Calculations on Ca3La3Pt4 [Amm2] with DFT (r2SCAN) yield a bare intraband plasma frequency ħω_p of 2.37 eV, an unscreened plasma energy (minimum over polarisation directions) of 2.06 eV, a lowest volume plasmon energy Ep of 10.87 eV, a localized surface plasmon resonance quality factor −ε1/ε2 at 633 nm of 0.40, an opaque-surface solar absorptance α_sol of 45 % and a luminous transmittance T_lum for a 10 nm thin film of 40 %.
Calculations on GaIn2Mg4 [Immm, no. 71] with DFT (r2SCAN) yield an average net Bader charge per Mg atom of 1.39 e, an average net Bader charge per In atom of -1.36 e and an average net Bader charge per Ga atom of -2.82 e.
Calculations on TmAgHfS4 [Imma] with DFT (r2SCAN) yield an a-axis hole mass mh,a of 0.28 mₑ, a hole effective mass along the c axis of 0.77 mₑ and an effective hole mass parallel to b of 2.3 mₑ.
With r2SCAN shifted to the HSE06 gap, we obtain for UCoLiS3 [P21/m, no. 11] a refractive index at 589 nm at 38° to the c axis of 2.80, a refractive index at 589 nm for light polarized at 51° to a of 3.31 and a refractive index at 589 nm for light polarized along b of 3.85.
Calculations on Sn2CuCa8 [C2/m, no. 12] with DFT (r2SCAN) yield an absorption cross section per particle volume (C_abs/V) for a small sphere immersed in water, 400 to 700 nm of 25 μm²/μm³ and an absorption cross section per particle volume (C_abs/V) for a small sphere immersed in water, 700 to 1350 nm of 7.6 μm²/μm³.
With r2SCAN + SOC, we obtain for Na2IrCuH6 [P-3m1] an energy separation of the spin-split valence bands of 0.00 meV, a valence-band spin-splitting strength αv of 0.00 eV Å, a spin splitting of the conduction band of 0.00 meV and a linear spin-splitting coefficient of the conduction band of 0.00 eV Å.
With DFT (r2SCAN), we obtain for IrBi2CaO8 [Cmmm, no. 65] a largest magnetic moment from the spin density integrated over an atomic sphere of 0.71 μ_B.
Calculations on NbInRa2O6 [Fm-3m, no. 225] with DFT (r2SCAN) yield a mean atoms-in-molecules (AIM) basin volume for Ra of 24.4 Å³, a mean atoms-in-molecules (AIM) basin volume for In of 11.4 Å³, a mean atoms-in-molecules (AIM) basin volume for Nb of 8.9 Å³ and a mean atoms-in-molecules (AIM) basin volume for O of 13.2 Å³.
Calculations on RhNiSc4 [C2/c, no. 15] with DFT (r2SCAN) yield an average net Bader charge per Sc atom of 1.32 e, an average net Bader charge per Ni atom of -2.29 e and an average net Bader charge per Rh atom of -2.99 e.
With DFT (r2SCAN), we obtain for Cu3ZrSc2 [Cmmm, no. 65] a nearest-neighbour bond length d(Sc–Cu) of 2.80 Å and a nearest-neighbour bond length d(Zr–Cu) of 2.81 Å.
With DFT (r2SCAN), we obtain for WInO4F [C2/m, no. 12] a volumetric mass density of 5.27 g/cm3.
With r2SCAN+rVV10 shifted to the HSE06 gap, we obtain for C16H24CaN6O10S4 [P-1, no. 2] an optical absorption edge at 1 μm⁻¹ (direct transitions only) of 3.59 eV, a calculated energy difference ΔE (absorption onset minus band gap) of 0.00 eV, an optical absorption edge at 10 μm⁻¹ (direct transitions only) of 3.59 eV, an α_dir(589 nm) of 0.00 per μm and a limiting efficiency of a 0.5-micrometre-thick solar cell based on the direct absorption spectrum of 0.9 %.
Calculations on Sc2PTe [P63/mmc, no. 194] with DFT (r2SCAN) yield an absorption cross section per particle volume (C_abs/V) for a small sphere immersed in water, 400 to 700 nm of 13 μm²/μm³ and an absorption cross section per particle volume (C_abs/V) for a small sphere immersed in water, 700 to 1350 nm of 7.5 μm²/μm³.
With DFT (r2SCAN), we obtain for RhSc6O12 [R-3, no. 148] an energy above hull (E_hull) of 68 meV atom⁻¹, an E_coh of 6.48 eV per atom and a volumetric mass density of 4.39 g/cm3.
With hybrid DFT (HSE06), we obtain for SrCo2AsP [I4mm] a largest magnitude of the magnetisation integrated over one Co-centred atomic sphere of 1.10 μ_B.
Calculations on Al2MgSi6O16 [P1, no. 1] with r2SCAN shifted to the HSE06 gap yield a refractive index extrapolated to infinite wavelength of 1.50, an electronic contribution to the dielectric constant of 2.24, a RI at 589 nm of 1.51, a Δn(λ → ∞) of 0.014, an optical anisotropy Δn (589 nm) of 0.015 and an Abbe coefficient of 82.